RPBE//rev-vdW-DF2 predicts that the reaction acac* + NH3* → Hacac* + NH2* on Ir(211) (Hacac: acetylacetone (enol), acac: acetylacetonate) (remark: the barrier may be too low, as DFT didn't follow the whole path) has an activation energy E_a (reference: reactants adsorbed separately) of 1.14 eV.
RPBE//rev-vdW-DF2 predicts that the elementary step C₂H₅* + O* → CH₃CH* + OH* on Ru(101̄1) has an activation energy E_a (reference: reactants adsorbed separately) of 1.28 eV.
optB88-vdW//rev-vdW-DF2 gives the surface reaction of acac ligands with adsorbed CH₃OH to adsorbed Hacac and CH₃O on Mo(321) (Hacac: acetylacetone (enol), acac: acetylacetonate) (remark: the same calculation in rev-vdW-DF2 missed its lab check) an activation energy E_a (reference: reactants adsorbed separately) of 0.38 eV.
optB88-vdW//rev-vdW-DF2 predicts that the reaction Rh(MeCp)(chd)* + O* → Rh(cyclo[C(CH2)CHCHCHCH])(chd)* + OH* on Rh(111) (chd: 1,3-cyclohexadiene) (remark: the same calculation in rev-vdW-DF2 missed its lab check) has an activation energy E_a (reference: reactants adsorbed separately) of 1.16 eV.